Simulation summary

1. Fe2CuPdN (P4/mmm, #123): DFT-PBE cell volume per atom 11.6 Å3/atom